Within r²SCAN+rVV10, Al₀.₄₄Ta₀.₃₁Hf₀.₂₅O₁.₉₃₅ glass (remark: a learned potential made the glass) is found to have a mass per unit volume of 6.682 g/cm³, a modulus of elasticity of 135 GPa, a ⟨CN_cation⟩ of 5.44, an avg. bond length of 1.954 Å and a ΔE_form of -3.27 eV per atom.

non-crystalline Fe₀.₅₂Co₀.₁₇B₀.₃₁ was studied in r²SCAN (remark: a learned potential made the glass), where its mass per unit volume equals 7.333 g/cm³, its mean coordination number equals 11.9, its avg. bond length equals 2.396 Å and its ΔE_form equals -0.0341 eV per atom.

Within r²SCAN+rVV10, amorphous Zn<sub>0.59</sub>In<sub>0.17</sub>Sn<sub>0.12</sub>W<sub>0.12</sub>O<sub>1.45</sub> (remark: a learned potential made the glass) is found to have a mass per unit volume of 6.404 g/cm³, a modulus of elasticity of 90.5 GPa, a ⟨CN_cation⟩ of 4.91, an avg. bond length of 2.022 Å and a ΔE_form of -1.76 eV per atom.

Within r²SCAN+rVV10, Si₀.₉Li₀.₁O₁.₈₅ glass (remark: a learned potential made the glass) is found to have a mass per unit volume of 2.285 g/cm³, a modulus of elasticity of 66.4 GPa, a ⟨CN_cation⟩ of 3.96, an avg. bond length of 1.652 Å and a ΔE_form of -2.95 eV per atom.

non-crystalline Fe₀.₇₈Zr₀.₀₇B₀.₁₅ was studied in r²SCAN (remark: a learned potential made the glass), where its mass per unit volume equals 7.342 g/cm³, its mean coordination number equals 12.2, its avg. bond length equals 2.549 Å and its ΔE_form equals 0.0211 eV per atom.

Within r²SCAN, non-crystalline Ni₀.₈₁P₀.₁₉ (remark: a learned potential made the glass) is found to have a mass per unit volume of 8.241 g/cm³, a mean coordination number of 11.9, an avg. bond length of 2.455 Å and a ΔE_form of -0.229 eV per atom.

Within r²SCAN+rVV10, Sn₀.₇₁Zn₀.₂₉O₁.₇₁ glass (remark: a learned potential made the glass) is found to have a mass per unit volume of 6.420 g/cm³, a modulus of elasticity of 123 GPa, a ⟨CN_cation⟩ of 5.53, an avg. bond length of 2.055 Å and a ΔE_form of -1.72 eV per atom.

Within r²SCAN+rVV10, In₀.₆₇Sn₀.₂₁Zn₀.₁₂O₁.₅₅ glass (remark: a learned potential made the glass) is found to have a mass per unit volume of 6.747 g/cm³, a modulus of elasticity of 116 GPa, a ⟨CN_cation⟩ of 5.58, an avg. bond length of 2.129 Å and a ΔE_form of -1.75 eV per atom.